DFT results

Task: estimate the GFN1-xTB (tight binding) result for wurtzite aluminum arsenide [P63mc] (uniaxial [1-100] strain of +0.75%).
Answer: lowest Γ-point phonon frequency excluding acoustic modes (imaginary reported as negative) 38.10 1/cm